Task: estimate the r2SCAN result for orthorhombic Ni2PtB (Cmcm, orthorhombic).
Answer: magnetic moment per atom 0.0 Bohr magnetons per atom

Task: estimate the r2SCAN result for orthorhombic YPdAl.
Answer: magnetic moment per atom 0.0 Bohr magnetons per atom

Task: estimate the r2SCAN+rVV10 result for tetragonal ScTiAs (P4/nmm, tetragonal) (remark: the magnetic order is undecided).
Answer: magnetic moment per atom 0.0 Bohr magnetons per atom

Task: estimate the r2SCAN result for orthorhombic Pd5Al6 (Immm, orthorhombic).
Answer: magnetic moment per atom 0.0 Bohr magnetons per atom

Q: What does r2SCAN+rVV10 give for CuGa3P2Se2 (P-4m2)?
A: The magnetic moment per atom is 0.0 Bohr magnetons per atom.

Task: estimate the r2SCAN result for CoPdAs4 (P21/c).
Answer: magnetic moment per atom 0.0 Bohr magnetons per atom

Task: estimate the r2SCAN result for tetragonal ordered Cd0.25Zn0.75S (I-42m, tetragonal).
Answer: magnetic moment per atom 0.0 Bohr magnetons per atom

Task: estimate the r2SCAN result for trigonal InSnO3 (P-31m, trigonal).
Answer: magnetic moment per atom 0.0 Bohr magnetons per atom

Q: What does rev-vdW-DF2 give for WRu4Ga3 (Im-3m)?
A: The magnetic moment per atom is 0.0 Bohr magnetons per atom.

Q: What does r2SCAN give for cubic Y3ScO6 (Ia-3, cubic)?
A: The magnetic moment per atom is 0.0 Bohr magnetons per atom.

Q: What does r2SCAN give for tetragonal Tb2SbO2 (I4/mmm, tetragonal) (remark: 4f moments left out)?
A: The magnetic moment per atom is 0.0 Bohr magnetons per atom.

Task: estimate the r2SCAN result for tetragonal Bi2O2S (I4/mmm, tetragonal).
Answer: magnetic moment per atom 0.0 Bohr magnetons per atom

Q: What does r2SCAN give for KCdGeAs2 (P-1)?
A: The magnetic moment per atom is 0.0 Bohr magnetons per atom.

Task: estimate the r2SCAN result for rhombohedral Ca3LaIn4 (R-3m, rhombohedral).
Answer: magnetic moment per atom 0.0 Bohr magnetons per atom

Task: estimate the r2SCAN result for orthorhombic ZrRhCu (Cmcm, orthorhombic).
Answer: magnetic moment per atom 0.0 Bohr magnetons per atom

Task: estimate the r2SCAN result for hexagonal Ti4AgC3 (P6_3/mmc, hexagonal) (remark: the magnetic order is undecided).
Answer: magnetic moment per atom 0.0 Bohr magnetons per atom